Computed values

cubic V3Si (-0.8% uniaxial strain parallel to [111]) was studied in PBEsol (remark: without LO-TO splitting), where its top optical phonon equals 357 cm⁻¹.
Ti6WO12 [R-3, #148] was studied in PBEsol, where its energy of formation equals -2.8 eV per atom.
trigonal BaSi2 [P-3m1, #164] (+1.5% (0001) biaxial strain) was studied in PBEsol, where its density of states within about 0.2 eV of the Fermi level equals 0.412 states/eV per atom, its mean Fermi velocity equals 5.786 10⁵ m/s, its Drude plasma energy (mean over directions) equals 4.218 eV, its Drude plasma energy (in the basal plane) equals 4.583 eV, its Drude plasma energy (along c) equals 3.372 eV and its resistivity times mean free path, ρλ (mean over directions) equals 19.04 10⁻¹⁶ Ω m².
Within r²SCAN+rVV10, Mo4S3SeTe4 [P3m1, #156] (-0.8% (0001) biaxial strain) is found to have a lattice constant a of 3.335 Å, a lattice constant c of 26.92 Å, a density of 6.850 g/cm³, a mean distance to the nearest neighbour of 2.574 Å, a shortest distance from S to its first shell of neighbours of 2.437 Å and a longest distance from S to its first shell of neighbours of 2.444 Å.
SC16 GaAs (+2.25% (111) biaxial strain, out-of-plane dimension fixed) was studied in CHGNet 0.3.0+D3(BJ) (machine-learned potential), where its lowest optical phonon at the zone centre (negative if imaginary) equals 42.85 cm⁻¹.
YIrAl2 [Cmcm] was studied in HSE12s, where its density of states within about 0.2 eV of the Fermi level equals 0.499 states/eV per atom.
CaMgSb [I4/mmm] was studied in PET-OMat-S (machine-learned potential), where its shear modulus (Hill average) equals 28.59 GPa, its Young's modulus (Hill average) equals 69.90 GPa, its elastic constant C11 equals 77.47 GPa, its elastic constant C12 equals 35.59 GPa, its elastic constant C13 equals 16.06 GPa and its elastic constant C33 equals 87.97 GPa.
GaAsS4 [I-4, #82] was studied in r²SCAN0, where its calculated smallest direct gap equals 4.203 eV.
Within HSE06, rock-salt MgSe [Fm-3m] (+2.4% uniaxial strain along [001]) is found to have a calculated smallest direct gap of 3.365 eV. When unstrained MgSe (zinc blende, F-43m) is measured, the band gap is 4.05 eV (300 K).
Within LDA, MnInSn [I4mm, #107] is found to have a density of states within about 0.2 eV of the Fermi level of 0.768 states/eV per atom, a mean Fermi velocity of 4.308 10⁵ m/s, a spin polarisation near the Fermi level of -30.48 % and a largest spin moment on one atom of 3.105 μB.
MgMoAu2 [P4/mmm] (on the lattice of MgMoIr2) was studied in TM, where its density of states within about 0.2 eV of the Fermi level equals 0.419 states/eV per atom and its mean Fermi velocity equals 5.692 10⁵ m/s.
Ru2GeO [R3m] was studied in PBEsol, where its energy of formation equals -0.2 eV per atom.
MnRuAl [P4/nmm, #129] (in the MnFeAl lattice) was studied in HSE06, where its density of states within about 0.2 eV of the Fermi level equals 0.769 states/eV per atom.
Within SCAN+rVV10, ZrCu2Ga [Fm-3m] (-0.75% uniaxial strain along [111]) is found to have a density of states within about 0.2 eV of the Fermi level of 0.269 states/eV per atom, a mean Fermi velocity of 8.182 10⁵ m/s, an energy relative to the unstrained cell of -0.200 meV/atom and a uniaxial stress, positive in tension of -0.582 GPa.
TaNb2W2Mo [Cmmm, #65] was studied in HSE06, where its lowest optical phonon at the zone centre (negative if imaginary) equals 63.16 cm⁻¹.
ordered SnCl1.5Br0.5 [Cmcm, #63] was studied in rVV10 (remark: without LO-TO splitting), where its top optical phonon equals 242 cm⁻¹.
TiAg [Pm-3m] was studied in optB86b-vdW (remark: without LO-TO splitting), where its top optical phonon equals 175 cm⁻¹.
Sc6S2Se2Te5 [C2/m, #12] was studied in r²SCAN+D3(BJ), where its mean distance from the Sc site to its first shell of neighbours equals 2.782 Å.
Zr2TaIr [P42/mmc, #131] was studied in r²SCAN+rVV10+SOC, where its volume equals 18 Å³ per atom.
Within HSE06, stannite Cu2MnSnS4 (+1% (110) biaxial strain) is found to have a volume of 21 Å³ per atom.
Within PBEsol, SrZn2AgGa [I4mm, #107] (in the SrZn2InGa lattice) is found to have a density of states within about 0.2 eV of the Fermi level of 0.521 states/eV per atom, a Drude plasma energy (mean over directions) of 5.559 eV, a Drude plasma energy (in the basal plane) of 5.612 eV, a Drude plasma energy (along c) of 5.451 eV, a resistivity times mean free path, ρλ (mean over directions) of 11.93 10⁻¹⁶ Ω m² and a resistivity times mean free path, ρλ (in the basal plane) of 10.88 10⁻¹⁶ Ω m².
PtO2 [P63mc, #186] (+2% (0001) biaxial strain) was studied in r²SCAN+rVV10, where its energy relative to the unstrained cell equals 12.62 meV/atom and its mean in-plane stress, positive in tension equals 8.820 GPa.
Within PBEsol+DMFT, RuPt3 [Pmmm, #47] is found to have a largest lasting moment of a d shell in the paramagnet of 0.336 μB, a largest instantaneous moment of a d shell of 1.634 μB and a mass enhancement of the quasiparticles of 1.137.
CsK3AuCl3 [Pm-3m, #221] (+3% (111) biaxial strain, out-of-plane dimension fixed) was studied in HISS+SOC, where its calculated band gap equals 4.3 eV.